Simulation summary

The reaction O-H* + Si(nPr)(OMe)3 → O-Si(nPr)(OMe)2* + MeOH (Si(nPr)(OMe)3 = trimethoxy(propyl)silane) on β-Si3N4(0001) with 6.0 OH and 6.0 NH per nm² (1.50 nm² cell) was studied in rev-vdW-DF2//r2SCAN+rVV10 (remark: r2SCAN+rVV10 missed its lab check on barriers; a lower path may exist; the slab has a lower form), where its activation barrier from the adsorbed state equals 1.16 eV and its apparent barrier (transition state vs. separated reactants) equals 0.22 eV.
The reaction Ru(EtCp)2 → Ru(EtCp)* + EtCp* (Ru(EtCp)2 = bis(ethylcyclopentadienyl)ruthenium) on hydroxylated monoclinic HfO2(-111), with 2.3 terminal OH and 2.3 bridging OH per nm² (1.31 nm² cell) was studied in optB88-vdW//r2SCAN+rVV10 (remark: r2SCAN+rVV10 missed its lab check on barriers), where its activation barrier from the adsorbed state equals 2.54 eV and its apparent barrier (transition state vs. separated reactants) equals 1.38 eV.
The reaction RuO3(OH)* + H2 → RuHO2(OH)2* on disordered RuO2 layer on Ru(0001), with 3.8 OH per nm² (a model of ruthenium's native oxide), carrying the product of O-H* + RuO4 → O-RuO3(OH)* (A = 1.57 nm² per cell) was studied in optB88-vdW//r2SCAN+rVV10 (remark: not checked against measurements; its electronic state is in doubt; one patch of a glass that a learned potential made; the reference surface relaxed to a lower form; the surface rearranged as it relaxed), where its activation barrier from the adsorbed state equals 1.03 eV, its apparent barrier (transition state vs. separated reactants) equals 1.04 eV and its energy of the adsorbed products relative to the separated reactants equals -0.31 eV.
The reaction [C6H6N]* + GaCl3 → Cl* + [C6H6N]GaCl2 at a full inhibitor layer of aniline (bound by aniline → C6H6N* + ½ H2; 4.5 per nm²) on pristine (100) surface of TiN (A = 1.78 nm² per cell) was studied in r2SCAN+rVV10 (remark: not checked against measurements; an unconfirmed saddle; its electronic state is in doubt), where its activation barrier from the adsorbed state equals 1.51 eV.
Within rev-vdW-DF2//r2SCAN+rVV10, the reaction O-[C3H9Si]* + MoO2(acac)2 → O-MoO(acac)2(O[C3H9Si])* (MoO2(acac)2 = bis(acetylacetonato)dioxomolybdenum) at a full inhibitor layer of (dimethylamino)trimethylsilane (bound by SiMe3(NMe2) + H* → SiC3H9* + C2H7N; 2.7 per nm²), less one molecule per cell, on amorphous Al2O3 with 7.2 OH per nm² (1.11 nm² cell) (remark: not checked against measurements; an unconfirmed saddle; crowded by its periodic images; one patch of a glass that a learned potential made; the slab has a lower form) is found to have an activation barrier from the adsorbed state of 2.54 eV.
Within rev-vdW-DF2//r2SCAN+rVV10, the reaction Ru(PhEt)(Et-chd) → RuC8H12* + C8H10* (Ru(PhEt)(Et-chd) = (1-ethyl-1,4-cyclohexadiene)(ethylbenzene)ruthenium) on clean copper (111) surface (A = 1.48 nm² per cell) (remark: r2SCAN+rVV10 missed its lab check on barriers; an approximate top, which may be no true saddle) is found to have an activation barrier from the adsorbed state of 0.90 eV and an apparent barrier (transition state vs. separated reactants) of -0.03 eV.
Within optB88-vdW//r2SCAN+rVV10, the reaction Hf(NMe2)4 → Hf(NMe2)3* + NMe2* (Hf(NMe2)4 = tetrakis(dimethylamido)hafnium) on Ru(0001), with a quarter layer of O in hcp hollows (2×2) (1.01 nm² cell) (remark: r2SCAN+rVV10 missed its lab check on barriers; an approximate top, which may be no true saddle; crowded by its periodic images; the saddle may be that of another motion) is found to have an activation barrier from the adsorbed state of 0.24 eV.
The reaction Mo(CO)2(NO)* + H2 → MoH(CO)2(NO)* + H* (with that H on an atom that held the fragment) on amorphous SiO2 with 4.1 OH per nm², carrying the product of O-H* + Mo(MeCp)(CO)2(NO) → O-Mo(CO)2(NO)* + MeCpH (A = 1.45 nm² per cell) was studied in ωB97M-V//r2SCAN+rVV10 (remark: not checked against measurements; one patch of a glass that a learned potential made; the slab has a lower form), where its activation barrier from the adsorbed state equals 0.99 eV, its apparent barrier (transition state vs. separated reactants) equals 0.65 eV and its energy of the adsorbed products relative to the separated reactants equals 0.34 eV.
The reaction C4H10O3P* + H2 → BuPO3H2 + H* at a full inhibitor layer of butylphosphonic acid (bound by BuPO3H2 + H* → PC4H10O3* + H2; 5.1 per nm²) on Si(100)-(2×1) with two H per dimer, one on each dimer atom (A = 1.18 nm² per cell) was studied in ωB97M-V//r2SCAN+rVV10 (remark: r2SCAN+rVV10 missed its lab check on layers' densities and losses; from a constrained structure, not a true saddle), where its activation barrier from the adsorbed state equals 2.88 eV and its apparent barrier (transition state vs. separated reactants) equals 2.82 eV.
The reaction Si-H* + MoCl5 → Si-MoCl4* + HCl on H-covered Si$_{0.5}$Ge$_{0.5}$(100)-(2×1) in which both atoms of every dimer carry one H each (A = 1.22 nm² per cell) was studied in HSE06-D3(BJ)//r2SCAN+rVV10 (remark: r2SCAN+rVV10 missed its lab check on barriers; one random arrangement of the alloy), where its activation barrier from the adsorbed state equals 0.64 eV and its apparent barrier (transition state vs. separated reactants) equals -0.44 eV.